Simulation summary

TASK predicts that In4S3Se3 (space group Cm) has a calculated widest DOS gap near the Fermi level EF of 2.053 eV and a calculated energy gap between occupied and unoccupied states of 2.053 eV.

HSE06 gives substitutional silicon on the arsenic site (SiAs) (site 1 of 2) in ordered AlAs₀.₆Sb₀.₄ (space group Cm, monoclinic) (1 of 15 replaced) a calculated widest DOS gap near the Fermi level EF of 1.138 eV and a calculated energy gap between occupied and unoccupied states of 0.000 eV.